{"compound": "CoPdNi2", "space_group": "R3m", "system": "(11-20) surface, 6.4 Å film", "method": "r²SCAN", "electronic density of states near the Fermi level (within about 0.2 eV) [states/eV per atom]": 0.927, "near-EF spin polarization [%]": -66.06, "highest spin moment of any atom [Bohr magnetons]": 2.212}
{"compound": "In3Bi2SbS6", "space_group": "Cm", "method": "r2SCAN+rVV10", "average electron effective mass [m_0]": 0.55}
{"compound": "Y3NiCu2Al3", "space_group": "P-62m", "system": "(10-10) surface, 18.0 Å film", "method": "r²SCAN", "electronic density of states near the Fermi level (within about 0.2 eV) [states/eV per atom]": 0.771}
{"compound": "C4 Nb4 Ti1 W1", "space_group": "P-1", "system": "neutral Nb monovacancy (site 2 of 2), 30-atom host supercell", "method": "SCAN+rVV10", "electronic density of states near the Fermi level (within about 0.4 eV) [states/eV per atom]": 0.373}
{"compound": "3R-Lu2CCl2", "method": "LDA", "average electron effective mass [m_0]": 0.44}
{"compound": "Co6 Hf1 Si6", "space_group": "P6/mmm", "method": "PET-OMat-S (machine-learned potential)", "remark": "without LO-TO splitting", "top zone-centre optical mode [cm-1]": 512}
{"compound": "Hf3Ti5Ru2", "space_group": "P1", "method": "PET-MAD-S 1.6 (machine-learned potential)", "vt (polycrystal) [km/s]": 2.576, "Debye temperature from elastic wave velocities [K]": 329.1}
{"compound": "Na2TiF6", "space_group": "P-31m", "system": "neutral Ti-on-Na antisite, 27-atom cell, from the pure elements", "method": "r²SCAN", "remark": "doubtful: the run may have ended in a false, metastable or unconverged electronic or spin state", "E_form [eV]": 0.7}
{"compound": "PtNi6", "space_group": "R-3", "method": "r²SCAN", "formation energy [eV per atom]": 0.0}
{"compound": "Hf1 S2 Ta1 Te2", "space_group": "P3m1", "system": "F-for-S substitution (next to 3 Ta), 1/8 substitution", "method": "HSE06+D3(BJ)", "remark": "doubtful: a reported test of magnetic order or of stability may not show what is said of it", "electronic density of states near the Fermi level (within about 0.4 eV) [states/eV per atom]": 0.292}
{"compound": "Cl5 Cs2 Mo1 O1 (100) surface", "space_group": "I4mm", "system": "10.7 Å thick film", "method": "r2SCAN+D3(BJ)", "remark": "doubtful: it includes the strain energy of another functional's geometry", "surface energy [J m⁻²]": 0.2}
{"compound": "HfCoSi", "space_group": "Pnma", "system": "(010) surface, 7.6 Å film", "method": "PBEsol", "computed VBM–CBM gap [eV]": 0.0}